Computed values

HSE06 (relaxed in HSE06) + transition-state theory with r2SCAN prefactors predicts that an O vacancy in amorphous Ga-Zn oxide (Ga:Zn = 5:1) (174-atom sample no. 4) (remark: a learned potential made the glass; not checked against measurements; corrected for the glass's own relaxation) has a log10 of the defect's diffusivity in cm²/s (charge +2, at 100 °C) of -23.6, a log10 of the defect's diffusivity in cm²/s (charge +2, at 200 °C) of -19.0, a log10 of the defect's diffusivity in cm²/s (charge +2, at 300 °C) of -16.0 and a log10 of the defect's diffusivity in cm²/s (charge +2, at 400 °C) of -13.9.
r2SCAN with a full core hole predicts that an O atom (neighbours Zn at 1.95 Å (which has 4 O), In at 2.10 Å (6 O), In at 2.12 Å (6 O), Zn at 2.34 Å (5 O)) in amorphous ternary oxide containing indium and zinc in a mole ratio of 1 to 1 (pristine, quenched model 5, 1 eV broadening, energies calibrated against the measured ZnO peak) (remark: such values missed their lab check; a learned potential made the glass) has an onset of the O K-edge absorption (where the cross-section reaches 0.25 Mb) of 531.74 eV, a centroid of the O K-edge absorption (over 528 to 548 eV) of 538.11 eV, a peak energy of the O K-edge absorption (1st of 4 peaks) of 533.9 eV, a peak energy of the O K-edge absorption (2nd of 4 peaks) of 538.1 eV, a peak energy of the O K-edge absorption (3rd of 4 peaks) of 540.5 eV and a peak energy of the O K-edge absorption (4th of 4 peaks) of 545.5 eV.
RPBE on rescaled r2SCAN geometries gives a free-standing 0.42 nm diameter [110] nanowire of tantalum carbide [Fm-3m] (4-atom Ta2C2 repeat unit) (remark: not checked against measurements) an excess energy over the bulk crystal (0 K) of 1.977 eV/atom and an excess energy per nominal surface area (0 K) of 2.97 J/m².
HSE06 gives La on Hf's site next to S on O's site in monoclinic HfO2 [P21/c] (charge 0, spin 1/2, on the O site with 3 Hf at a mean 2.08 Å, about C1 symmetry, nucleus: Hf with 7 O at 2.05 to 2.26 Å and 1 S at 2.74 Å, 2.74 Å from the atom with the most spin) (remark: this charge is never the stable one) a net spin on the atom (in its Voronoi cell) of -0.006 electrons and a net d spin on the atom (in its PAW sphere) of -0.006 electrons.
LAK on r2SCAN geometries gives an H atom (of a hydroxyl; nearest O at 0.970 and 2.38 Å; its O has Ga at 1.87 Å (which has 4 O), In at 2.37 Å (6 O)) at interstitial H (charge -1; as a hydroxyl; nearest metals Ga at 2.4 Å, In at 2.7 Å, Ga at 3.0 Å, Ga at 3.3 Å and Ga at 3.4 Å) in non-crystalline In–Ga–Zn oxide with [In]:[Ga]:[Zn] = 1:4:1 (remark: such values missed their lab check, which had only other elements; a learned potential made the glass; metals trap two of the electrons, and in HSE06 such forms are almost never as stable as charge +1; includes a lasting rearrangement of the glass) a quadrupole coupling C_Q of ²H of 0.287 MHz and a field-gradient asymmetry η of 0.07.
r2SCAN-D4/SMD//B3LYP-D4 gives acid hydrolysis of the Ta–O bond in the Ta2O5 cluster model TaO(OH)2-OTaO(OH)2 by aqueous H3O⁺ (with 3 extra water molecules treated explicitly, 1 mol L⁻¹ etchant, via hydrolysis) (remark: this method missed its lab check; includes the metal's uptake of water; the metal may hold too few waters; forms with a further bridge, which can be much lower, were left out) a Gibbs energy of the reactant complex relative to the separated reactants (25 °C) of -96.8 kJ/mol, a Gibbs energy of the transition state relative to the separated reactants (Ta-O breaks, 25 °C) of -27.6 kJ/mol and a Gibbs energy of the product complex relative to the separated reactants (25 °C) of -40.8 kJ/mol.
PBEsol on HSE06 geometries predicts that the point defect S(O) in beta-gallium oxide [C2/m] (charge +1, spin 1/2, on the O site with 3 Ga at a mean 1.91 Å, about C1 symmetry, nucleus: Ga with 5 O at 1.92 to 2.12 Å and 1 S at 2.32 Å, 2.32 Å from the atom with the most spin) (remark: this charge is never the stable one) has a net spin on the atom (in its Voronoi cell) of 0.000 electrons.
r2SCAN molecular dynamics gives the recoil ejection of OH from the surface of amorphous SiO2 functionalized with 2.1 trimethylsilyloxy and 2.1 OH groups per nm² (single trajectory, recoil energy 8.33 eV, whole OH group kicked along the outward surface normal, 1 O–Si bond to the surface, group's O atom 4.09 Å below the topmost atom, 1.45 nm² cell, 0 K) (remark: may be off, as the trajectory didn't conserve energy well; a learned potential made the glass) a kinetic energy of the OH along the normal (at 200.13 fs) of 0.02 eV, a kinetic energy of the OH along the normal (at 288.63 fs) of 0.04 eV, a kinetic energy of the OH along the normal (at 366.63 fs) of 0.04 eV, a kinetic energy of the OH along the normal (at 428.13 fs) of 0.07 eV, a kinetic energy of the OH along the normal (at 486.63 fs) of 0.06 eV and a kinetic energy of the OH along the normal (at 557.13 fs) of 0.04 eV.